DFT-r2SCAN predicts that the (11-20) facet of ordered Si0.5Ge0.25Sn0.25 [P3m1, no. 156] (4.1 Å slab, dangling bonds saturated with H) has an electron affinity χ of 2.61 eV. PET-MAD-S 1.6 (machine-learned potential) predicts that the (010) surface of MgGeP2 [Pna21] (12.2 Å film) has a surface energy of 0.71 J m⁻². DFT-PBEsol gives the (10-10) facet of FeAuTe2 [P-3m1, no. 164] (slab thickness = 14.3 Å) (remark: doubtful) an average nearest-neighbor distance of 2.619 Å, a slab thickness between the outermost nuclei of 12.96 Å and a smallest interatomic separation of 2.519 Å. DFT-PBE gives alpha-Fe a DOS within ~0.2 eV of E_F of 0.942 states/eV per atom, an average electron speed at the Fermi level of 4.135 10⁵ m/s, a spin polarisation of the electronic states near the Fermi level of 45.81 % and a largest atomic spin magnetic moment of 2.131 μB. As measured, it has an ordered moment of 2.22 μB (bcc, for Fe, polarised neutron diffraction). DFT-r2SCAN gives Li(Sb) (q = 0) in Li3Sb [Pm-3m, no. 221] (32-atom supercell, Li-rich conditions) a formation energy E_f of -1.75 eV. WC gives zinc-blende GaP [F-43m, no. 216] a directional harmonic mean hole mass ⟨1/m_h*⟩⁻¹ of 0.202 m₀. When it is measured, the hole mass is 0.5 m_e (zincblende, 300 K). DFT-PBEsol predicts that Vac(Si) (q = 0) (next to 4 Si) in ordered Ge0.25Si0.75 [P2/m, no. 10] (32-atom supercell, Si-rich conditions) has a formation energy E_f of 2.67 eV. DFT-PBEsol predicts that Ag(Ni) (site 2 of 3) in Ni3Pt4 [Cm, no. 8] (8.33% Ag-doped) has an a-axis length of 11.51 Å, a lattice constant b of 2.700 Å, a length of lattice vector c of 6.510 Å, an average distance from the impurity site to the 12 nearest atoms of 2.703 Å and a ΔV_atom/V_atom of 1.550 %. DFT-PBE predicts that Zr(Ti) (site 3 of 3) in Ti3SrBa2O9 [Cm, no. 8] (substituted fraction x = 1/6) has an energy of substitution of -0.74 eV. PET-MAD-S 1.6+D3(BJ) (machine-learned potential) gives Bi4TeSe5 [R3m] (remark: doubtful: the cell and its end members may not have kept one structure) a ΔH_mix relative to Bi2Te3 (R-3m) and Bi2Se3 (R-3m) of -3.136 meV/atom. MACE-MPA-0 (machine-learned potential) gives NiPdGeSi [Pmm2, no. 25] (remark: without LO-TO splitting) a maximum zone-center phonon frequency (no LO-TO splitting) of 315 cm-1. HSE06@PBE predicts that the (11-20) facet of ordered Si0.5Ge0.5 [P3m1, no. 156] (5.9 Å slab, dangling bonds saturated with H) has an electron affinity χ of 2.96 eV. DFT-PBEsol gives the (100) facet of CoRuV2Ge2 [Pmn2_1, no. 31] (slab thickness = 5.7 Å) a surface energy of 2.12 J m⁻². HSE06@PBE predicts that the (10-10) facet of wurtzite AlN [P6_3mc, no. 186] (slab thickness = 8.1 Å) has a VBM depth below vacuum of 6.56 eV. Measurements on AlN (P63mc) find an ionisation energy of 9.5 eV (air-exposed epitaxial film, unchanged after sputter and anneal, synchrotron ARUPS). DFT-PBE predicts that Pd3Sb2Se2 [C2/m, no. 12] has a formation energy of -0.35 eV per atom. PW91 predicts that the (100) surface of Sc5AlN6 [C2/m] (13.4 Å film) (remark: doubtful: it includes the strain energy of another functional's geometry) has a surface energy of 1.05 J m⁻².